DFT results

We ran DFT-r2SCAN on Ni₄AlCa (F4̄3m) and found that its DOS within ~0.2 eV of E_F is 0.685 states/eV per atom.
We ran DFT-r2SCAN on AgZnCaBa (Amm2) and found that its bulk resistivity at room temperature is 34.1 μΩ-cm.
We ran PET-MAD-S 1.6+D3(BJ) (machine-learned potential) on Ga5P3As2 (Imm2) and found that its Debye temperature from elastic constants is 376.0 K.
When Sr2ScO3Cl (P4/nmm) (+3% uniaxial strain along [110], other dimensions held) is calculated with DFT-r2SCAN, the mean nearest-neighbour (NN) spacing is 2.297 Å, the minimum first-shell coordination distance d_min of Cl is 2.968 Å and the longest Cl bond length in the first coordination shell is 3.677 Å.